Relaxed structures from a DFT study of a Si vacancy near the interface of nitrided SiO2 on Si(110)

They can include metastable forms and reference structures, such as a clean host or a free molecule. Learned potentials proposed many of the starting structures, and made any amorphous part.

A periodic cell (H4N8O68Si154, charge -1, net moment 1 μB), relaxed in r2SCAN:
234
Lattice="10.8886 0 0 0 11.5491 0 -0.726 -0.4287 31.4864" pbc="T T T"
Si 1.305 7.762 0.567
Si 2.516 5.635 0.731
Si 7.721 1.754 0.898
Si 2.792 9.522 0.906
Si 7.939 5.495 0.969
Si 6.644 7.472 0.971
Si 1.223 11.336 1.016
Si 6.515 11.316 0.954
Si 2.329 1.876 1.102
Si 1.057 3.849 1.112
Si 7.938 9.43 1.064
Si 6.475 3.683 1.198
Si 10.761 7.595 2.64
Si 9.293 1.766 2.736
Si 3.794 5.696 2.815
Si 9.323 5.698 2.849
Si 5.272 7.52 2.901
Si 3.929 9.459 2.929
Si 9.331 9.471 2.94
Si 5.194 11.409 2.901
Si 10.7 11.397 2.914
Si 3.761 1.755 2.98
Si 5.077 3.722 3.022
Si 10.584 3.739 2.956
Si 7.946 1.797 4.716
Si 1.107 7.566 4.699
Si 1.117 3.714 4.825
Si 6.575 3.735 4.83
Si 2.465 5.655 4.802
Si 7.949 5.666 4.786
Si 6.574 7.553 4.847
Si 2.479 9.473 4.791
Si 7.947 9.47 4.847
Si 6.602 11.418 4.788
Si 2.456 1.775 4.904
Si 1.108 11.402 4.866
Si 9.276 1.811 6.689
Si 10.657 3.727 6.734
Si 9.288 5.644 6.723
Si 10.66 7.561 6.676
Si 3.852 9.483 6.712
Si 5.222 11.407 6.713
Si 3.873 1.795 6.769
Si 5.213 3.74 6.757
Si 3.811 5.641 6.813
Si 5.194 7.548 6.756
Si 9.271 9.464 6.785
Si 10.617 11.406 6.77
Si 7.893 1.815 8.623
Si 1.141 3.724 8.634
Si 1.154 7.544 8.614
Si 2.5 9.483 8.636
Si 1.155 11.418 8.643
Si 6.576 11.411 8.645
Si 2.51 1.799 8.68
Si 6.519 3.762 8.7
Si 7.923 5.654 8.656
Si 6.492 7.524 8.72
Si 7.89 9.455 8.7
Si 2.511 5.625 8.868
Si -0.204 -0.126 10.549
Si 9.315 1.788 10.499
Si -0.212 3.696 10.532
Si 9.333 5.641 10.546
Si -0.203 7.576 10.539
Si 3.885 1.775 10.597
Si 5.142 3.765 10.643
Si 3.876 9.47 10.554
Si 9.325 9.506 10.571
Si 5.231 11.398 10.575
Si 5.095 7.452 10.664
Si 3.593 5.547 11.185
Si 1.355 3.917 12.252
Si 7.982 1.788 12.418
Si 6.645 3.709 12.428
Si 1.175 7.607 12.439
Si 6.627 7.623 12.435
Si 1.168 -0.091 12.465
Si 6.612 -0.109 12.495
Si 2.501 1.846 12.482
Si 7.96 5.677 12.457
Si 2.521 9.525 12.461
Si 7.985 9.527 12.492
Si 3.961 5.734 13.901
Si -0.13 3.795 14.143
Si 9.372 1.855 14.298
Si 5.236 3.771 14.277
Si 5.297 7.624 14.346
Si 3.943 9.558 14.346
Si -0.197 -0.086 14.363
Si 3.898 1.828 14.403
Si 9.358 5.676 14.356
Si -0.185 7.614 14.357
Si 9.353 9.55 14.41
Si 5.298 -0.084 14.459
Si 2.592 5.667 15.894
Si 1.175 3.8 16.058
Si 7.997 1.847 16.23
Si 6.602 3.731 16.162
Si 1.322 7.617 16.164
Si 6.722 7.66 16.212
Si 2.56 9.599 16.227
Si 1.107 -0.096 16.312
Si 2.442 1.854 16.276
Si 7.947 5.665 16.265
Si 6.654 -0.113 16.445
Si 8.097 9.552 16.404
Si 3.962 5.676 17.833
Si 5.243 3.742 18.039
Si -0.113 3.823 17.993
Si 9.459 5.734 18.038
Si 5.24 7.605 17.967
Si 9.367 1.926 18.13
Si 0.044 7.522 18.096
Si 3.754 1.815 18.213
Si 3.811 9.427 18.201
Si 5.114 -0.057 18.318
Si -0.238 -0.032 18.287
Si 9.518 9.407 18.343
O 0.958 3.995 19.256
O 6.333 4.032 19.282
O 3.218 5.848 19.317
H 8.516 2.037 19.351
O 2.769 8.965 19.421
O 5.928 7.517 19.46
O 0.715 0.262 19.601
O 9.09 5.956 19.663
N 0.675 7.123 19.729
O 8.664 9.045 19.721
O 5.641 0.429 19.866
N 3.166 1.434 19.884
Si 1.866 8.115 20.489
Si 1.665 1.073 20.616
Si 10.305 6.367 20.696
Si 4.621 1.311 20.82
Si 1.057 3.941 20.876
Si 5.999 4.063 20.872
Si 3.455 5.715 20.922
Si 5.927 7.16 21.025
O 4.963 2.864 21.112
Si 8.561 8.475 21.239
O 0.907 2.374 21.258
N 5.19 5.574 21.272
O 2.524 4.463 21.369
O 1.112 9.264 21.366
O 7.445 7.329 21.48
N -0.208 4.91 21.567
N 2.852 7.193 21.618
O 7.334 3.596 21.687
O 9.854 7.59 21.676
O 1.99 0.142 21.891
O 5.18 8.312 21.899
O 8.293 9.778 22.141
O 4.661 0.677 22.305
O 8.239 0.927 22.3
Si 1.718 10.238 22.498
Si 3.814 8.132 22.744
Si 7.806 2.45 22.762
O 3.093 9.553 23.018
Si 10.013 4.529 23.124
Si 8.044 11.041 23.093
O 9.183 3.122 23.326
O 8.982 5.68 23.615
Si 5.513 0.773 23.678
O 6.484 2.123 23.715
O 0.692 10.406 23.707
O 6.54 11.061 23.713
O 0.464 4.491 24.053
O 4.204 7.557 24.219
O 9.065 10.871 24.329
O 6.723 6.824 24.503
O 4.426 0.68 24.892
Si 8.143 6.149 24.923
Si -0.342 10.613 24.9
Si 5.301 6.974 25.266
Si 0.897 5.177 25.442
O 0.766 6.813 25.423
O 4.777 5.527 25.709
O 9.016 7.281 25.678
O 0.033 0.39 25.759
H 7.869 5.002 25.798
O -0.244 9.296 25.849
O 2.359 4.621 25.866
Si -0.402 7.714 26.162
Si 4.13 -0.067 26.303
O 4.965 10.122 26.306
O -0.268 4.734 26.483
Si 3.797 4.687 26.647
O 5.526 7.738 26.693
O 2.603 11.054 26.714
O 4.626 3.304 26.866
Si -0.455 0.781 27.25
O 8.949 0.133 27.402
Si 5.598 9.169 27.435
O 4.703 0.823 27.515
O -0.475 2.362 27.505
O 7.122 9.658 27.671
O -0.308 7.453 27.759
Si -0.221 3.914 27.86
Si 4.822 2.3 28.127
O 3.536 5.32 28.121
Si 1.884 10.72 28.149
O 0.6 0.132 28.303
O 1.465 9.178 28.408
Si 8.18 10.647 28.379
O 1.23 4.151 28.512
O 9.561 4.516 28.875
O 4.773 9.196 28.861
O 6.179 2.281 29.008
Si 0.662 7.872 28.982
O 9.317 9.717 29.048
O 3.611 2.697 29.104
Si 2.282 5.204 29.156
O 1.724 6.703 29.267
O 2.947 11.036 29.346
O 7.411 -0.018 29.489
O 8.582 2.364 29.823
Si 7.229 1.511 30.011
Si 3.972 9.98 30.059
Si 9.102 3.827 30.266
H 2.69 0.961 30.546
N -0.137 8.014 30.518
Si 9.64 9.327 30.581
Si 3.404 3.092 30.66
N 2.614 4.637 30.742
O 8.037 4.774 31.03
O 4.961 10.845 30.994
O 3.083 9.043 31.051
N 2.603 1.715 31.22
O -0.513 3.531 31.19
O 4.852 3.343 31.312
H 5.037 7.084 31.253
O 8.246 8.92 31.268
O -0.597 10.648 31.274

A periodic cell (H4N8O68Si154, charge -4), relaxed in r2SCAN:
234
Lattice="10.8886 0 0 0 11.5491 0 -0.726 -0.4287 31.4864" pbc="T T T"
Si 1.313 7.767 0.586
Si 2.544 5.652 0.722
Si 7.731 1.772 0.897
Si 2.804 9.527 0.915
Si 7.967 5.512 0.974
Si 6.678 7.492 0.964
Si 6.526 11.332 0.961
Si 1.248 11.352 1.022
Si 2.357 1.891 1.116
Si 1.083 3.864 1.121
Si 7.963 9.456 1.068
Si 6.488 3.708 1.187
Si 10.775 7.615 2.649
Si 9.314 1.785 2.739
Si 3.805 5.724 2.773
Si 9.34 5.716 2.855
Si 5.297 7.536 2.886
Si 3.951 9.472 2.927
Si 9.347 9.497 2.943
Si 5.212 11.428 2.907
Si 10.723 11.416 2.916
Si 3.788 1.78 2.988
Si 5.096 3.753 3.011
Si 10.608 3.759 2.964
Si 7.964 1.817 4.722
Si 1.131 7.583 4.705
Si 1.14 3.74 4.839
Si 6.591 3.756 4.829
Si 2.499 5.674 4.758
Si 7.969 5.686 4.799
Si 6.591 7.576 4.845
Si 2.505 9.49 4.795
Si 6.613 11.442 4.803
Si 2.482 1.803 4.912
Si 7.961 9.498 4.85
Si 1.146 11.424 4.863
Si 9.309 1.825 6.689
Si 3.817 5.661 6.75
Si 9.314 5.663 6.735
Si 10.683 7.586 6.689
Si 3.867 9.504 6.728
Si 5.232 11.434 6.734
Si 3.886 1.822 6.789
Si 10.687 3.745 6.764
Si 5.235 3.764 6.761
Si 5.214 7.567 6.753
Si 9.304 9.5 6.777
Si 10.656 11.43 6.762
Si 7.934 1.831 8.628
Si 1.163 7.551 8.633
Si 1.161 -0.108 8.664
Si 6.591 -0.112 8.667
Si 2.513 1.83 8.704
Si 1.171 3.772 8.677
Si 6.557 3.759 8.703
Si 7.946 5.667 8.666
Si 6.549 7.569 8.703
Si 2.501 9.499 8.652
Si 7.927 9.493 8.692
Si 2.582 5.664 8.787
Si 9.348 1.832 10.528
Si -0.21 -0.115 10.578
Si 5.203 -0.115 10.587
Si 3.883 1.842 10.624
Si -0.15 3.739 10.623
Si 5.124 3.858 10.585
Si 9.36 5.662 10.562
Si 5.125 7.48 10.589
Si -0.148 7.581 10.614
Si 3.872 9.485 10.577
Si 9.346 9.488 10.581
Si 3.566 5.674 11.04
Si 7.948 1.814 12.425
Si 6.588 3.734 12.421
Si 1.377 4.035 12.413
Si 1.387 7.287 12.418
Si 6.583 7.602 12.436
Si 1.204 -0.11 12.472
Si 6.608 -0.113 12.496
Si 2.445 1.888 12.5
Si 7.946 5.674 12.46
Si 2.448 9.433 12.456
Si 7.965 9.506 12.495
Si 3.77 5.681 13.892
Si -0.199 3.733 14.173
Si -0.219 -0.11 14.347
Si 9.322 1.817 14.333
Si 5.172 3.801 14.289
Si 5.208 7.533 14.335
Si -0.141 7.583 14.257
Si 3.917 9.516 14.316
Si 3.889 1.816 14.393
Si 9.353 5.668 14.36
Si 9.367 9.494 14.4
Si 5.264 -0.115 14.454
Si 2.571 5.637 15.956
Si 1.135 3.778 16.075
Si 1.286 7.589 16.145
Si 6.575 3.706 16.15
Si 6.676 7.643 16.188
Si 2.542 9.564 16.216
Si 1.093 -0.121 16.303
Si 2.419 1.836 16.267
Si 7.952 1.808 16.257
Si 7.915 5.653 16.257
Si 6.621 -0.154 16.447
Si 8.077 9.521 16.39
Si 3.911 5.655 17.862
Si 5.22 3.736 18.031
Si -0.141 3.795 18.003
Si 9.428 5.711 18.031
Si 5.213 7.575 17.959
Si 9.343 1.892 18.143
Si 0.013 7.505 18.078
Si 3.741 1.797 18.197
Si 3.789 9.399 18.195
Si -0.249 -0.057 18.276
Si 5.086 -0.088 18.309
Si 9.493 9.389 18.327
O 0.936 3.98 19.278
O 6.306 4.018 19.299
H 8.513 1.979 19.385
O 3.206 5.834 19.377
O 5.902 7.486 19.47
O 2.765 8.941 19.452
O 0.695 0.237 19.616
O 9.062 5.937 19.674
N 0.653 7.102 19.734
O 8.64 9.041 19.732
O 5.617 0.403 19.876
N 3.146 1.436 19.895
Si 1.847 8.085 20.487
Si 1.647 1.059 20.61
Si 10.285 6.349 20.684
Si 4.6 1.296 20.809
Si 1.042 3.919 20.885
Si 5.977 4.049 20.877
Si 3.436 5.692 20.965
Si 5.904 7.142 21.028
O 4.96 2.84 21.152
Si 8.545 8.455 21.232
O 0.889 2.354 21.282
N 5.174 5.555 21.318
O 2.5 4.441 21.419
O 1.093 9.234 21.38
O 7.417 7.325 21.503
N -0.227 4.894 21.577
O 7.322 3.592 21.7
N 2.819 7.171 21.658
O 9.829 7.562 21.684
O 1.973 0.128 21.896
O 5.156 8.294 21.914
O 8.296 9.752 22.165
O 4.641 0.656 22.305
O 8.227 0.914 22.301
Si 1.703 10.222 22.487
Si 3.789 8.121 22.749
Si 7.792 2.439 22.756
O 3.074 9.545 23.035
Si 9.998 4.514 23.119
Si 8.034 11.027 23.088
O 9.167 3.106 23.34
O 8.968 5.66 23.63
Si 5.501 0.757 23.663
O 6.476 2.103 23.719
O 0.675 10.394 23.703
O 6.53 11.045 23.711
O 0.444 4.478 24.062
O 4.188 7.563 24.239
O 9.05 10.881 24.337
O 6.716 6.833 24.505
O 4.422 0.669 24.889
Si 8.131 6.149 24.924
Si -0.353 10.613 24.89
Si 5.295 6.978 25.266
Si 0.886 5.179 25.435
O 0.753 6.816 25.42
O 0.037 0.388 25.748
O 4.788 5.521 25.704
O 9.006 7.283 25.676
O 2.359 4.634 25.845
H 7.847 5.017 25.817
O -0.26 9.299 25.847
Si -0.413 7.718 26.162
Si 4.136 -0.075 26.299
O 4.978 10.117 26.306
O -0.27 4.742 26.487
Si 3.796 4.683 26.631
O 5.529 7.734 26.699
O 2.61 11.044 26.708
O 4.614 3.292 26.845
Si -0.449 0.778 27.24
O 8.956 0.13 27.389
Si 5.608 9.167 27.441
O 4.708 0.819 27.508
O -0.472 2.361 27.484
O 7.135 9.652 27.672
O -0.325 7.465 27.756
Si -0.211 3.909 27.857
Si 4.828 2.298 28.117
O 3.545 5.319 28.101
Si 1.891 10.714 28.146
O 0.612 0.135 28.288
O 1.464 9.174 28.387
Si 8.189 10.651 28.381
O 1.253 4.13 28.476
O 9.587 4.513 28.881
O 4.781 9.197 28.859
O 6.196 2.29 28.976
Si 0.656 7.873 28.98
O 9.336 9.735 29.044
O 3.623 2.694 29.094
Si 2.288 5.197 29.138
O 1.715 6.691 29.214
O 2.957 11.03 29.334
O 7.411 -0.004 29.47
O 8.589 2.37 29.801
Si 7.232 1.524 30.013
Si 3.98 9.979 30.067
Si 9.125 3.819 30.277
N -0.125 8.022 30.512
H 2.718 0.97 30.556
Si 9.666 9.348 30.583
Si 3.423 3.103 30.655
N 2.622 4.641 30.711
O 8.063 4.775 31.025
O 3.082 9.038 31.035
O 4.97 10.849 30.988
N 2.625 1.73 31.22
O -0.487 3.505 31.183
H 5.094 7.109 31.227
O 4.878 3.367 31.282
O 8.261 8.962 31.253
O -0.554 10.668 31.252

A periodic cell (H4N8O68Si154, charge -4), relaxed in r2SCAN:
234
Lattice="10.8886 0 0 0 11.5491 0 -0.726 -0.4287 31.4864" pbc="T T T"
Si 1.317 7.769 0.586
Si 2.547 5.652 0.726
Si 7.74 1.775 0.897
Si 2.809 9.528 0.916
Si 7.974 5.513 0.976
Si 6.684 7.494 0.964
Si 6.532 11.334 0.959
Si 1.256 11.354 1.02
Si 2.366 1.894 1.114
Si 1.088 3.862 1.119
Si 7.969 9.458 1.067
Si 6.496 3.711 1.188
Si 9.322 1.784 2.738
Si 10.782 7.615 2.651
Si 3.813 5.722 2.784
Si 9.348 5.715 2.857
Si 5.307 7.534 2.889
Si 3.961 9.47 2.925
Si 9.356 9.497 2.941
Si 5.217 11.429 2.902
Si 10.733 11.417 2.914
Si 3.796 1.781 2.985
Si 5.107 3.752 3.014
Si 10.618 3.757 2.965
Si 7.97 1.815 4.717
Si 1.144 7.58 4.702
Si 1.155 3.743 4.838
Si 6.598 3.755 4.835
Si 2.519 5.676 4.775
Si 7.977 5.686 4.798
Si 6.597 7.576 4.848
Si 2.516 9.488 4.793
Si 7.968 9.496 4.847
Si 6.621 11.44 4.794
Si 2.495 1.804 4.911
Si 1.16 11.424 4.859
Si 9.328 1.827 6.677
Si 9.329 5.664 6.728
Si 10.702 7.584 6.686
Si 3.882 9.495 6.725
Si 5.242 11.431 6.727
Si 3.903 1.828 6.788
Si 10.705 3.747 6.764
Si 5.244 3.777 6.769
Si 3.802 5.661 6.8
Si 5.221 7.552 6.758
Si 9.318 9.494 6.769
Si 10.667 11.428 6.754
Si 1.19 -0.108 8.645
Si 7.927 1.844 8.599
Si 1.246 3.833 8.639
Si 7.927 5.667 8.637
Si 1.241 7.489 8.595
Si 2.514 9.484 8.648
Si 6.608 -0.116 8.659
Si 2.526 1.843 8.701
Si 6.537 3.758 8.735
Si 6.521 7.565 8.736
Si 7.921 9.472 8.668
Si 2.752 5.664 8.971
Si -0.207 -0.115 10.539
Si 9.337 1.821 10.5
Si -0.172 3.737 10.515
Si 4.992 4.088 10.526
Si 9.34 5.663 10.533
Si 4.98 7.239 10.533
Si -0.17 7.583 10.507
Si 3.957 9.41 10.524
Si 5.186 -0.119 10.558
Si 3.969 1.913 10.569
Si 9.338 9.497 10.557
Si 2.776 5.668 11.956
Si 6.547 3.744 12.299
Si 6.536 7.59 12.312
Si 1.193 -0.11 12.439
Si 2.524 1.836 12.442
Si 7.929 1.832 12.394
Si 1.25 3.842 12.391
Si 7.919 5.674 12.428
Si 1.249 7.486 12.4
Si 2.521 9.488 12.401
Si 6.61 -0.114 12.455
Si 7.94 9.484 12.463
Si 3.869 5.667 14.115
Si -0.243 3.731 14.217
Si 5.226 3.745 14.244
Si -0.214 -0.112 14.332
Si 9.3 1.798 14.307
Si 9.317 5.67 14.337
Si -0.184 7.588 14.305
Si 5.254 7.582 14.284
Si 3.916 9.528 14.312
Si 5.283 -0.117 14.429
Si 3.893 1.801 14.385
Si 9.34 9.51 14.373
Si 2.529 5.632 16.044
Si 6.576 3.704 16.145
Si 1.121 3.754 16.093
Si 7.948 1.801 16.247
Si 1.276 7.604 16.162
Si 6.67 7.636 16.18
Si 2.547 9.568 16.217
Si 1.087 -0.126 16.294
Si 2.424 1.824 16.262
Si 7.914 5.651 16.255
Si 6.614 -0.158 16.438
Si 8.072 9.518 16.378
Si 3.912 5.652 17.897
Si 5.22 3.73 18.032
Si -0.155 3.788 18.018
Si 9.423 5.71 18.035
Si 5.213 7.573 17.961
Si 9.328 1.886 18.143
Si 0.004 7.506 18.09
Si 3.74 1.791 18.195
Si 3.789 9.395 18.201
Si -0.256 -0.059 18.268
Si 5.087 -0.092 18.307
Si 9.48 9.386 18.326
O 0.931 3.981 19.283
O 6.31 4.015 19.295
H 8.493 1.962 19.382
O 3.203 5.833 19.399
O 5.913 7.475 19.465
O 2.763 8.931 19.452
O 0.691 0.238 19.604
O 9.058 5.936 19.677
N 0.65 7.099 19.739
O 8.631 9.04 19.732
O 5.615 0.402 19.873
N 3.143 1.433 19.889
Si 1.846 8.079 20.494
Si 1.643 1.056 20.603
Si 10.28 6.347 20.69
Si 4.598 1.294 20.808
Si 1.038 3.918 20.892
Si 5.979 4.045 20.876
Si 3.435 5.688 20.987
Si 5.904 7.139 21.027
O 4.956 2.84 21.142
Si 8.541 8.456 21.235
O 0.884 2.35 21.276
N 5.176 5.552 21.32
O 2.496 4.435 21.43
O 1.093 9.232 21.38
O 7.415 7.323 21.505
N -0.231 4.892 21.58
O 7.322 3.587 21.696
N 2.816 7.168 21.669
O 9.826 7.565 21.684
O 1.971 0.125 21.886
O 5.151 8.294 21.901
O 8.29 9.754 22.161
O 4.641 0.657 22.302
O 8.228 0.914 22.301
Si 1.702 10.223 22.487
Si 7.792 2.437 22.758
Si 3.791 8.125 22.752
O 3.077 9.55 23.029
Si 9.996 4.514 23.127
Si 8.035 11.027 23.091
O 9.165 3.106 23.342
O 8.965 5.66 23.63
Si 5.499 0.757 23.664
O 6.473 2.104 23.716
O 0.677 10.397 23.701
O 6.529 11.046 23.709
O 0.446 4.479 24.062
O 4.196 7.573 24.239
O 9.052 10.877 24.335
O 6.719 6.837 24.504
O 4.419 0.667 24.886
Si 8.133 6.153 24.928
Si -0.35 10.615 24.893
Si 5.3 6.983 25.27
Si 0.891 5.181 25.438
O 0.757 6.818 25.415
O 0.04 0.393 25.744
O 4.787 5.527 25.699
O 9.011 7.288 25.671
O 2.364 4.634 25.841
H 7.85 5.023 25.822
O -0.253 9.3 25.844
Si -0.407 7.719 26.162
Si 4.137 -0.074 26.301
O 4.988 10.124 26.306
O -0.267 4.744 26.487
Si 3.8 4.686 26.631
O 5.535 7.739 26.699
O 2.613 11.039 26.704
O 4.622 3.298 26.842
Si -0.444 0.782 27.24
O 8.962 0.131 27.384
Si 5.615 9.172 27.443
O 4.705 0.827 27.504
O -0.466 2.364 27.48
O 7.143 9.654 27.669
O -0.322 7.465 27.755
Si -0.205 3.912 27.859
Si 4.833 2.305 28.116
O 3.548 5.326 28.097
Si 1.896 10.713 28.146
O 0.619 0.138 28.284
O 1.466 9.173 28.382
Si 8.196 10.654 28.381
O 1.261 4.133 28.473
O 9.593 4.517 28.881
O 4.787 9.2 28.857
O 6.202 2.29 28.971
Si 0.659 7.875 28.981
O 9.345 9.739 29.041
O 3.629 2.705 29.091
Si 2.294 5.2 29.14
O 1.717 6.692 29.211
O 2.963 11.03 29.33
O 7.416 0.001 29.465
O 8.594 2.375 29.794
Si 7.237 1.528 30.014
Si 3.986 9.981 30.069
Si 9.13 3.822 30.277
N -0.121 8.025 30.509
H 2.723 0.974 30.551
Si 9.671 9.352 30.583
Si 3.43 3.108 30.656
N 2.63 4.646 30.712
O 8.07 4.779 31.023
O 3.087 9.038 31.032
O 4.977 10.852 30.984
N 2.63 1.734 31.215
O -0.48 3.504 31.178
H 5.102 7.106 31.225
O 8.264 8.967 31.247
O -0.546 10.672 31.247
O 4.887 3.368 31.28

A periodic cell (H4N8O68Si154, charge -3, net moment 1 μB), relaxed in r2SCAN:
234
Lattice="10.8886 0 0 0 11.5491 0 -0.726 -0.4287 31.4864" pbc="T T T"
Si 1.355 7.772 0.595
Si 2.579 5.651 0.739
Si 7.775 1.776 0.898
Si 2.85 9.529 0.919
Si 8.014 5.513 0.986
Si 6.721 7.491 0.961
Si 6.569 11.333 0.966
Si 1.301 11.357 1.015
Si 2.416 1.893 1.12
Si 1.129 3.856 1.135
Si 8.005 9.456 1.079
Si 6.533 3.712 1.187
Si 9.368 1.785 2.735
Si -0.058 7.607 2.674
Si 3.844 5.717 2.816
Si 9.394 5.711 2.863
Si 5.344 7.527 2.881
Si 4.003 9.469 2.932
Si 9.406 9.493 2.945
Si 5.267 11.424 2.919
Si 10.775 11.417 2.904
Si 3.841 1.776 2.996
Si 5.144 3.75 3.009
Si 10.665 3.757 2.99
Si 8.029 1.822 4.719
Si 1.192 7.561 4.736
Si 6.648 3.75 4.815
Si 2.586 5.673 4.848
Si 8.03 5.682 4.804
Si 6.648 7.572 4.828
Si 2.544 9.482 4.79
Si 6.685 11.434 4.809
Si 2.522 1.804 4.91
Si 1.2 3.755 4.869
Si 8.033 9.477 4.856
Si 1.192 11.422 4.851
Si 9.396 1.854 6.682
Si 5.259 3.786 6.712
Si 9.391 5.657 6.739
Si 5.239 7.538 6.701
Si 3.904 9.487 6.717
Si 5.255 11.428 6.707
Si 10.683 11.423 6.735
Si 3.924 1.83 6.782
Si -0.077 3.774 6.841
Si -0.077 7.541 6.768
Si 9.392 9.457 6.781
Si 3.829 5.66 6.925
Si 1.177 -0.112 8.625
Si 6.615 -0.118 8.629
Si 7.955 1.822 8.57
Si 6.583 3.74 8.634
Si 7.951 5.667 8.616
Si 6.571 7.586 8.636
Si 2.495 9.488 8.617
Si 7.953 9.491 8.643
Si 2.499 1.834 8.67
Si 1.382 3.915 8.743
Si 1.382 7.407 8.712
Si 3.165 5.657 9.573
Si 5.006 3.918 10.381
Si 5.006 7.402 10.39
Si -0.224 -0.117 10.522
Si 5.216 -0.12 10.548
Si 3.906 1.833 10.544
Si 9.315 1.813 10.488
Si -0.195 3.717 10.479
Si 9.336 5.659 10.524
Si -0.193 7.596 10.484
Si 3.9 9.484 10.496
Si 9.315 9.502 10.553
Si 2.51 5.662 12.092
Si 6.48 3.768 12.266
Si 6.478 7.571 12.279
Si 1.148 -0.113 12.432
Si 2.496 1.816 12.446
Si 7.88 1.844 12.358
Si 1.135 3.76 12.404
Si 7.882 5.674 12.393
Si 1.135 7.558 12.421
Si 2.493 9.5 12.399
Si 7.892 9.479 12.439
Si 6.583 -0.111 12.464
Si 3.831 5.665 14.101
Si -0.312 3.727 14.247
Si 5.176 3.738 14.221
Si -0.271 -0.11 14.314
Si 9.23 1.8 14.29
Si 9.253 5.67 14.33
Si -0.253 7.594 14.336
Si 5.207 7.589 14.256
Si 3.874 9.534 14.31
Si 5.248 -0.117 14.429
Si 3.85 1.793 14.39
Si 9.275 9.513 14.367
Si 2.477 5.632 16.03
Si 6.528 3.712 16.127
Si 1.075 3.752 16.101
Si 7.897 1.806 16.239
Si 1.23 7.604 16.169
Si 6.624 7.632 16.155
Si 2.499 9.57 16.21
Si 1.033 -0.125 16.28
Si 2.376 1.821 16.261
Si 7.869 5.652 16.256
Si 6.57 -0.158 16.437
Si 8.024 9.517 16.376
Si 3.878 5.651 17.884
Si 5.174 7.574 17.945
Si 5.178 3.725 18.021
Si -0.199 3.789 18.025
Si 9.381 5.711 18.041
Si 9.279 1.889 18.136
Si -0.035 7.505 18.099
Si 3.697 1.79 18.194
Si 3.745 9.394 18.195
Si -0.3 -0.055 18.262
Si 5.045 -0.092 18.306
Si 9.441 9.386 18.329
O 0.889 3.979 19.28
O 6.281 4.009 19.268
H 8.437 1.96 19.367
O 3.16 5.835 19.377
O 5.902 7.474 19.431
O 2.721 8.926 19.436
O 0.657 0.249 19.585
O 9.025 5.93 19.68
N 0.614 7.096 19.735
O 8.598 9.047 19.731
O 5.577 0.4 19.861
N 3.111 1.433 19.881
Si 1.813 8.076 20.494
Si 1.61 1.056 20.597
Si 10.248 6.344 20.697
Si 4.567 1.295 20.806
Si 1.008 3.918 20.893
Si 5.959 4.044 20.856
Si 3.407 5.687 20.968
Si 5.879 7.144 21
O 4.929 2.844 21.115
Si 8.513 8.465 21.241
O 0.854 2.349 21.27
N 5.152 5.555 21.284
O 2.475 4.43 21.408
O 1.061 9.23 21.372
O 7.384 7.334 21.49
N -0.252 4.896 21.584
O 7.302 3.583 21.671
N 2.79 7.164 21.656
O 9.796 7.568 21.68
O 1.946 0.116 21.866
O 5.113 8.303 21.854
O 8.278 9.765 22.164
O 4.617 0.665 22.299
O 8.221 0.922 22.301
Si 1.673 10.219 22.483
Si 3.772 8.126 22.737
Si 7.774 2.445 22.75
O 3.05 9.545 23.015
Si 9.985 4.522 23.14
Si 8.025 11.038 23.098
O 9.141 3.121 23.338
O 8.963 5.677 23.637
Si 5.481 0.766 23.661
O 6.451 2.115 23.699
O 0.648 10.403 23.69
O 6.514 11.057 23.7
O 0.438 4.48 24.067
O 4.203 7.579 24.214
O 9.037 10.884 24.345
O 6.724 6.853 24.501
O 4.408 0.674 24.884
Si 8.13 6.162 24.94
Si -0.362 10.617 24.9
Si 5.3 6.996 25.261
Si 0.896 5.18 25.444
O 0.757 6.816 25.416
O 0.047 0.389 25.748
O 4.785 5.54 25.686
O 9.012 7.285 25.695
O 2.372 4.635 25.84
H 7.838 5.025 25.822
O -0.254 9.298 25.843
Si -0.402 7.718 26.173
Si 4.148 -0.066 26.306
O 5.019 10.145 26.306
O -0.25 4.742 26.503
Si 3.811 4.695 26.628
O 5.532 7.753 26.688
O 2.631 11.031 26.714
O 4.644 3.312 26.841
Si -0.425 0.779 27.248
O 8.981 0.129 27.394
Si 5.635 9.181 27.439
O 4.714 0.842 27.502
O -0.442 2.361 27.49
O 7.168 9.647 27.672
O -0.301 7.467 27.764
Si -0.176 3.906 27.872
Si 4.858 2.318 28.114
O 3.565 5.335 28.095
Si 1.917 10.711 28.158
O 0.638 0.134 28.291
O 1.49 9.171 28.397
Si 8.217 10.648 28.387
O 1.292 4.125 28.484
O 9.634 4.514 28.904
O 4.811 9.211 28.857
O 6.229 2.289 28.966
Si 0.682 7.872 28.99
O 9.367 9.735 29.05
O 3.661 2.723 29.096
Si 2.32 5.199 29.148
O 1.734 6.687 29.225
O 2.984 11.032 29.344
O 7.435 -0.004 29.472
O 8.621 2.372 29.799
Si 7.263 1.526 30.009
Si 4.015 9.984 30.073
Si 9.164 3.813 30.293
N -0.092 8.025 30.524
H 2.773 0.983 30.558
Si 9.704 9.356 30.59
Si 3.473 3.119 30.662
N 2.664 4.652 30.725
O 8.109 4.777 31.038
O 3.125 9.034 31.039
O 5.006 10.85 30.997
N 2.687 1.739 31.228
O -0.459 3.479 31.208
H 5.149 7.104 31.216
O -0.504 10.677 31.247
O 4.933 3.385 31.276
O 8.303 8.974 31.265
